DFT results

- Cu3SbSe4 in I-42m, r2SCAN structure: HSE06 (remark: its Fermi surface is small, so slight doping could change this greatly) G/A (ballistic) across (001) 0.0150 ×10¹⁵ S/m², G/A (ballistic) across (100) 0.0168 ×10¹⁵ S/m², G/A (ballistic) across (110) 0.0171 ×10¹⁵ S/m², G/A (ballistic) across (101) 0.0167 ×10¹⁵ S/m², G/A (ballistic) across (111) 0.0168 ×10¹⁵ S/m²
- tetragonal intermetallic Zr2Ni2Sn in P4/mbm, no. 127, r2SCAN-optimized geometry: HSE06 G/A (ballistic) across (001) 0.694 ×10¹⁵ S/m², G/A (ballistic) across (100) 0.230 ×10¹⁵ S/m², G/A (ballistic) across (110) 0.224 ×10¹⁵ S/m², G/A (ballistic) across (101) 0.633 ×10¹⁵ S/m², G/A (ballistic) across (111) 0.587 ×10¹⁵ S/m²
- hcp elemental magnesium, r2SCAN-optimized geometry: PBEsol G/A (ballistic) across (0001) 0.790 ×10¹⁵ S/m², G/A (ballistic) across (10-10) 0.767 ×10¹⁵ S/m², G/A (ballistic) across (11-20) 0.777 ×10¹⁵ S/m², G/A (ballistic) across (10-11) 0.788 ×10¹⁵ S/m²
- NiAs2 in Pbca, r2SCAN structure, axes a < b < c: r2SCAN with spin–orbit coupling G/A (ballistic) across (111) 0.128 ×10¹⁵ S/m²
- orthorhombic La2Ir3Ge5 (lanthanum iridium germanide) in Ibam, no. 72, geometry optimized at the r²SCAN level, axis convention c < a < b: r2SCAN G/A (ballistic) across (111) 0.234 ×10¹⁵ S/m²
- orthorhombic intermetallic Ni5Al3 in Cmmm, no. 65, geometry optimized at the r²SCAN level, axis convention c < a < b: HSE06 G/A (ballistic) across (001) 0.595 ×10¹⁵ S/m², G/A (ballistic) across (100) 0.681 ×10¹⁵ S/m², G/A (ballistic) across (010) 0.445 ×10¹⁵ S/m², G/A (ballistic) across (110) 0.591 ×10¹⁵ S/m², G/A (ballistic) across (101) 0.607 ×10¹⁵ S/m², G/A (ballistic) across (011) 0.581 ×10¹⁵ S/m²
- half-Heusler MgNiSb in F-43m, no. 216: LAK (remark: not checked against measurements) G/A (ballistic) across (001) 0.704 ×10¹⁵ S/m², G/A (ballistic) across (110) 0.694 ×10¹⁵ S/m², G/A (ballistic) across (111) 0.737 ×10¹⁵ S/m², direction-averaged specific Sharvin conductance 0.713 ×10¹⁵ S/m²
- LaRu4Sb12 in Im-3, r2SCAN structure: r2SCAN G/A (ballistic) across (001) 0.196 ×10¹⁵ S/m², G/A (ballistic) across (110) 0.198 ×10¹⁵ S/m², G/A (ballistic) across (111) 0.202 ×10¹⁵ S/m²
- orthorhombic intermetallic Zr3Rh5 in Cmcm, no. 63, crystal structure from r²SCAN, cell edges b, c, a in order of increasing length: PBEsol G/A (ballistic) across (001) 0.272 ×10¹⁵ S/m², G/A (ballistic) across (100) 0.309 ×10¹⁵ S/m², G/A (ballistic) across (010) 0.285 ×10¹⁵ S/m², G/A (ballistic) across (110) 0.300 ×10¹⁵ S/m², G/A (ballistic) across (101) 0.308 ×10¹⁵ S/m², G/A (ballistic) across (011) 0.284 ×10¹⁵ S/m²
- tetragonal dinickel boride in I4/mcm, no. 140: RPBE (remark: not checked against measurements) G/A (ballistic) across (001) 1.05 ×10¹⁵ S/m², G/A (ballistic) across (100) 0.805 ×10¹⁵ S/m², G/A (ballistic) across (110) 0.864 ×10¹⁵ S/m², G/A (ballistic) across (101) 1.01 ×10¹⁵ S/m², G/A (ballistic) across (111) 0.992 ×10¹⁵ S/m², direction-averaged specific Sharvin conductance 0.943 ×10¹⁵ S/m²
- cubic intermetallic ScNi4Sn in F-43m, no. 216, r2SCAN-optimized geometry: r2SCAN G/A (ballistic) across (001) 0.477 ×10¹⁵ S/m², G/A (ballistic) across (110) 0.508 ×10¹⁵ S/m², G/A (ballistic) across (111) 0.517 ×10¹⁵ S/m²
- LuNi2 Laves phase in Fd-3m, r2SCAN structure: r2SCAN with spin–orbit coupling G/A (ballistic) across (001) 0.461 ×10¹⁵ S/m², G/A (ballistic) across (110) 0.482 ×10¹⁵ S/m², G/A (ballistic) across (111) 0.492 ×10¹⁵ S/m²
- hexagonal BaCuP (barium copper phosphide) in P63/mmc, no. 194, r2SCAN-optimized geometry: r2SCAN G/A (ballistic) across (0001) 0.0490 ×10¹⁵ S/m², G/A (ballistic) across (10-10) 0.0788 ×10¹⁵ S/m², G/A (ballistic) across (11-20) 0.0789 ×10¹⁵ S/m², G/A (ballistic) across (10-11) 0.0762 ×10¹⁵ S/m²
- Li5Tl2 in R-3m, r2SCAN structure: r2SCAN with spin–orbit coupling G/A (ballistic) across (0001) 0.479 ×10¹⁵ S/m², G/A (ballistic) across (10-10) 0.554 ×10¹⁵ S/m², G/A (ballistic) across (11-20) 0.544 ×10¹⁵ S/m², G/A (ballistic) across (10-11) 0.554 ×10¹⁵ S/m²
- orthorhombic intermetallic La5Ni6In11 in Cmmm, no. 65, geometry optimized at the r²SCAN level, axis convention c < a < b: HSE06 G/A (ballistic) across (001) 0.245 ×10¹⁵ S/m², G/A (ballistic) across (100) 0.104 ×10¹⁵ S/m², G/A (ballistic) across (010) 0.0981 ×10¹⁵ S/m², G/A (ballistic) across (110) 0.105 ×10¹⁵ S/m², G/A (ballistic) across (101) 0.239 ×10¹⁵ S/m², G/A (ballistic) across (011) 0.238 ×10¹⁵ S/m²
- CsCl-type CaTl in Pm-3m, no. 221, r2SCAN-optimized geometry: HSE06 G/A (ballistic) across (001) 0.548 ×10¹⁵ S/m², G/A (ballistic) across (110) 0.665 ×10¹⁵ S/m², G/A (ballistic) across (111) 0.736 ×10¹⁵ S/m²
- hexagonal intermetallic LuAgPb in P-62m, no. 189, r2SCAN-optimized geometry: HSE06 G/A (ballistic) across (0001) 0.102 ×10¹⁵ S/m², G/A (ballistic) across (10-10) 0.0605 ×10¹⁵ S/m², G/A (ballistic) across (11-20) 0.0599 ×10¹⁵ S/m², G/A (ballistic) across (10-11) 0.0949 ×10¹⁵ S/m²
- orthorhombic Sc3Ni4Si4 (scandium nickel silicide) in Immm, no. 71, relaxed using the r2SCAN functional, a the shortest axis and c the longest: PBEsol G/A (ballistic) across (001) 0.360 ×10¹⁵ S/m², G/A (ballistic) across (100) 0.441 ×10¹⁵ S/m², G/A (ballistic) across (010) 0.280 ×10¹⁵ S/m², G/A (ballistic) across (110) 0.408 ×10¹⁵ S/m², G/A (ballistic) across (101) 0.433 ×10¹⁵ S/m², G/A (ballistic) across (011) 0.307 ×10¹⁵ S/m²
- B2 RuGa in Pm-3m, no. 221, r2SCAN-optimized geometry: r2SCAN G/A (ballistic) across (001) 1.23 ×10¹⁵ S/m², G/A (ballistic) across (110) 1.30 ×10¹⁵ S/m², G/A (ballistic) across (111) 1.31 ×10¹⁵ S/m²
- orthorhombic NbRhP (niobium rhodium phosphide) in Pnma, no. 62, r²SCAN meta-GGA geometry, axes labelled c, a, b from longest to shortest: r2SCAN with spin–orbit coupling G/A (ballistic) across (001) 0.417 ×10¹⁵ S/m², G/A (ballistic) across (100) 0.430 ×10¹⁵ S/m², G/A (ballistic) across (010) 0.503 ×10¹⁵ S/m², G/A (ballistic) across (110) 0.481 ×10¹⁵ S/m², G/A (ballistic) across (101) 0.424 ×10¹⁵ S/m², G/A (ballistic) across (011) 0.488 ×10¹⁵ S/m²
- orthorhombic TaRuTe4 (tantalum ruthenium telluride) in Pmn21, no. 31, relaxed using the r2SCAN functional, a the shortest axis and c the longest: LAK (remark: without dispersion, so weakly bound layers or chains may lie too far apart) G/A (ballistic) across (111) 0.243 ×10¹⁵ S/m²
- orthorhombic elemental iodine in Immm, no. 71, relaxed using the r2SCAN functional, a the shortest axis and c the longest: LAK (remark: without dispersion, so weakly bound layers or chains may lie too far apart; the lattice has imaginary phonons at 295 K in one or more functionals) G/A (ballistic) across (001) 0.0268 ×10¹⁵ S/m², G/A (ballistic) across (100) 0.717 ×10¹⁵ S/m², G/A (ballistic) across (010) 0.304 ×10¹⁵ S/m², G/A (ballistic) across (110) 0.630 ×10¹⁵ S/m², G/A (ballistic) across (101) 0.670 ×10¹⁵ S/m², G/A (ballistic) across (011) 0.273 ×10¹⁵ S/m²
- PdBi2 in I4/mmm, r2SCAN structure: r2SCAN (remark: without dispersion, so weakly bound layers or chains may lie too far apart; the lattice has imaginary phonons at 295 K in one or more functionals) G/A (ballistic) across (001) 0.526 ×10¹⁵ S/m², G/A (ballistic) across (100) 0.597 ×10¹⁵ S/m², G/A (ballistic) across (110) 0.639 ×10¹⁵ S/m², G/A (ballistic) across (101) 0.603 ×10¹⁵ S/m², G/A (ballistic) across (111) 0.638 ×10¹⁵ S/m²
- tetragonal CaPd2Si2 (calcium palladium silicide) in I4/mmm, no. 139, r2SCAN-optimized geometry: HSE06 G/A (ballistic) across (001) 0.629 ×10¹⁵ S/m², G/A (ballistic) across (100) 0.673 ×10¹⁵ S/m², G/A (ballistic) across (110) 0.654 ×10¹⁵ S/m², G/A (ballistic) across (101) 0.678 ×10¹⁵ S/m², G/A (ballistic) across (111) 0.668 ×10¹⁵ S/m²